Calculated properties

With r²SCAN+rVV10, we obtain for a short-circuited TiN(111)/Al₀.₆₇Sc₀.₃₃N(0001)/TiN(111) capacitor with a wurtzite film and Ti-terminated electrodes (8 cation planes thick, ordered alloy with zigzag chains of the rarer cation, rock-salt TiN strained to fit the film, abrupt single-domain model, polarized from bottom to top, with one added N atom in the layer of cation plane 2 from the bottom, one per 55 Å², neutral cell) (remark: not checked against measurements; the electrode is strained by up to 5.6%) an added-N formation energy with N₂ at 0 K as reference, no corrections of 1.51 eV, a defect-induced change in total Bader electron population of the bottom electrode's host atoms of -0.32, a Bader electron transfer ΔN (defect → top-electrode atoms) of -0.02 and a Bader charge of the added N of -1.45 e.